Simulation summary

1. perovskite SrTiO3 with 3 Ba for Sr in 4 formula units, lowest arrangement found, (001) film at -3% biaxial strain, space group P4mm: r2SCAN+rVV10 (remark: not checked against measurements; for one orientation of the dopants) oxygen character of the valence-band-edge states 0.99, Ti-projected weight of the conduction band edge 0.96
2. a-HfO₂ slab with 6.7 surface OH per nm², reaction [C4H10N]* + HfCp(NMe2)3 → NMe2* + [C4H10N]Hf(C5H5)(NMe2)2 (HfCp(NMe2)3 = (cyclopentadienyl)tris(dimethylamido)hafnium) at a full inhibitor layer of butylamine (bound by BuNH2 + OH* → C4H10N* + H2O; 4.2 per nm²), less one molecule per cell,, 1.19 nm² cell: ωB97M-V//r2SCAN+rVV10 (remark: not checked against measurements; from a constrained structure, not a true saddle; one patch of a glass that a learned potential made; the constraint may raise the top) transition-state energy relative to the separated reactants 0.09 eV, activation barrier from the adsorbed state 1.03 eV
3. one N atom replacing one O atom in a-InGaZnO₄, at an O site originally bonded to Ga at 1.93 Å, Zn at 1.95 Å, Ga at 1.97 Å: DD-PBE0 (remark: a learned potential made the glass; not checked against measurements, and a related check on crystals missed; a single hole may be bound too weakly; one site in one model) (-1/0) CTL below the CBM 0.70 eV, (-1/0) CTL above the VBM 2.90 eV
4. OH⁻ attack on Si(OSiH₃)(SiH₃)₂–H (molecular model of native silicon oxide) in water with rupture of the Si–H bond, 3 further explicit waters, etchant at 1 mol/L, associative path: ωB97M-V/SMD//B3LYP-D4 (remark: this method missed its lab check) electronic energy of the entrance-channel complex relative to the separated-reactant asymptote -24.3 kJ/mol, electronic energy of the first saddle point (Si–O bond making with H transfer) relative to the separated-reactant asymptote -29.5 kJ/mol, electronic energy of INT (adduct) relative to infinitely separated reactants -69.8 kJ/mol, electronic energy of the second transition state relative to the separated reactants (Si-H breaks and 2 H transfers) -22.9 kJ/mol, relative electronic energy of the product complex (separated reactants set to zero) -128.4 kJ/mol
5. cobalt disilicide, (221) slab, fluorite structure, unreconstructed, terrace ending in a whole Si-Co-Si layer, vicinal to (111), third lowest-energy edge termination in PBEsol at midway chemical potentials, whose least coordinated atom is Co with 4 neighbours, with 1 fewer Si atom per period than the crystal and its terraces would have: RPBE on rescaled PBEsol geometries (remark: not checked against measurements) surface energy (chemical potentials midway between the pure elements' limits) 1.73 J m-2
6. a-SiO₂ slab with 4.1 surface OH per nm², reaction O-H* + HfCp(NMe2)3 → O-Hf(C5H5)(NMe2)2* + HNMe2 (HfCp(NMe2)3 = (cyclopentadienyl)tris(dimethylamido)hafnium) at a full inhibitor layer of methanesulfonic acid (bound by MeSO3H + OH* → CH3SO3* + H2O; 3.4 per nm²), 1.45 nm² cell, gas at 10 Pa: transition-state theory on optB88-vdW//r2SCAN+rVV10 (remark: not checked against measurements; from a constrained structure, not a true saddle; one patch of a glass that a learned potential made; the slab has a lower form; with estimated vibrations) log10 of the forward rate constant from the adsorbed state (s⁻¹) at 250 °C -11.7
7. gadolinium-doped wurtzite AlN (33.3% of cation sites), (0001) film at 0% biaxial strain, one quasi-random Al32Gd16N48 cell, uniform polarization reversal through the layered hexagonal structure: HSE06 on r2SCAN+rVV10 geometries (remark: not checked against measurements) polarisation switching barrier 368.4 meV per formula unit
8. the gas-phase reaction HfCl4 + B(OH)(OSiH3)2 → Hf(OB(OSiH3)2)Cl3 + HCl, second reactant: a molecular model of boron's hydroxyl; surface modeled: silica: ωB97X-D3(BJ) reacting Hf-Cl bond length in reactant 1 2.31 Å, MBO of the reacting Hf–Cl bond in reactant 1 1.17, Hirshfeld stockholder charge of the first reactant's hafnium atom 0.66 e, bond distance d(H–O) (reactant 2, reacting bond) 0.96 Å, BO_Mayer(H–O) of the reacting bond in reactant 2 0.91